RhTeBr (space group P21/m), sheet, 1 layer; HSE06+D3; mean nearest-neighbour distance 2.549 Å; vertical distance between the top and bottom atoms 4.940 Å; unit-cell parameter a 3.748 Å; unit-cell parameter b 5.238 Å
(11-20)-oriented GaTi<sub>2</sub>C surface (space group R-3m), slab thickness = 7.6 Å; DFT-r2SCAN; mean nearest-neighbour distance 2.214 Å; vertical distance between the film's topmost and bottommost nuclei 6.035 Å; closest atom–atom distance 2.019 Å